First-principles data

Q: What does PBE give for CePd3Al6 (P6/mmm)?
A: The ρ is 5.93 g/cc, the decomposition energy ΔEd (compound minus competing phases) is 157 meV atom⁻¹, the cohesive energy of the solid is 4.19 eV atom⁻¹ and the N(EF) is 0.72 per eV per atom.

Q: What does r2SCAN+rVV10 give for Ag2Se (#62)?
A: The ρ is 8.18 g/cc, the decomposition energy ΔEd (compound minus competing phases) is 12 meV atom⁻¹ and the cohesive energy of the solid is 3.13 eV atom⁻¹.
Measurements on Ag2Se (P212121) find a cohesive energy of 2.91 eV per atom (heats of formation). Measurements on Ag2Se (orthorhombic, P212121) find a density of 8.237 g/cm³ (293 K, X-ray diffraction).

Task: estimate the PBE result for CoFeAlO4 (Imma).
Answer: ρ 4.80 g/cc, decomposition energy ΔEd (compound minus competing phases) 139 meV atom⁻¹, cohesive energy of the solid 5.34 eV atom⁻¹ and N(EF) 0.33 per eV per atom

Task: estimate the r2SCAN+rVV10 result for Sr2CoH5 (#107).
Answer: ρ 3.94 g/cc, decomposition energy ΔEd (compound minus competing phases) 42 meV atom⁻¹ and cohesive energy of the solid 3.11 eV atom⁻¹

Q: What does BEEF-vdW give for AcNi2As2 (#139)?
A: The ρ is 8.64 g/cc and the N(EF) is 0.60 per eV per atom.

Q: What does r2SCAN+D4 give for C3H2N2Cl12 (#1)?
A: The ρ is 1.95 g/cc.

Q: What does PBE give for Sr3AsCl3 (#221)?
A: The ρ is 3.22 g/cc, the decomposition energy ΔEd (compound minus competing phases) is -45 meV atom⁻¹ and the cohesive energy of the solid is 3.80 eV atom⁻¹.

Task: estimate the PBE result for ScNiB2 (#62).
Answer: ρ 5.04 g/cc, decomposition energy ΔEd (compound minus competing phases) 67 meV atom⁻¹, cohesive energy of the solid 5.97 eV atom⁻¹ and N(EF) 0.40 per eV per atom

Task: estimate the r2SCAN+D3 result for Cd(OH)2 (#31).
Answer: ρ 5.03 g/cc and decomposition energy ΔEd (compound minus competing phases) 22 meV atom⁻¹
In experiments on Cd(OH)2 (trigonal, P-3m1), the density is 4790 kg/m³ (288 K).

Q: What does optB86b-vdW give for ThRhSb (#216)?
A: The ρ is 10.15 g/cc and the decomposition energy ΔEd (compound minus competing phases) is -50 meV atom⁻¹.

Q: What does r2SCAN+rVV10 give for Li6YSb3 (#166)?
A: The ρ is 4.21 g/cc, the decomposition energy ΔEd (compound minus competing phases) is 4 meV atom⁻¹ and the cohesive energy of the solid is 3.12 eV atom⁻¹.

Task: estimate the BEEF-vdW result for LiSc2Ge (#225).
Answer: ρ 3.83 g/cc and N(EF) 0.74 per eV per atom

Q: What does r²SCAN give for Co3Fe2TiO8 (#166)?
A: The ρ is 5.29 g/cc, the decomposition energy ΔEd (compound minus competing phases) is 0 meV atom⁻¹ and the cohesive energy of the solid is 5.46 eV atom⁻¹.

Task: estimate the r²SCAN result for W4MnB5 (#63).
Answer: ρ 14.02 g/cc, decomposition energy ΔEd (compound minus competing phases) 16 meV atom⁻¹, cohesive energy of the solid 6.99 eV atom⁻¹ and N(EF) 0.35 per eV per atom

Task: estimate the r2SCAN+rVV10 result for anti-bixbyite Be3P2.
Answer: ρ 2.24 g/cc, decomposition energy ΔEd (compound minus competing phases) 28 meV atom⁻¹ and cohesive energy of the solid 4.05 eV atom⁻¹
Experiment gives it a density of 2.25 g/cm³ (cubic, anti-Mn2O3 type, 298 K).

Q: What does r2SCAN+U give for AlCrVO7 (#1)?
A: The ρ is 3.23 g/cc and the decomposition energy ΔEd (compound minus competing phases) is 29 meV atom⁻¹.